DFT results

FeCoPtNi in Pmmm | DFT (PBEsol) | lattice constant a 3.583 Å | lattice constant b 3.608 Å | lattice constant c 3.685 Å | density 12.85 g/cm³ | mean distance to the nearest neighbour 2.543 Å | shortest distance from Fe to its first shell of neighbours 2.543 Å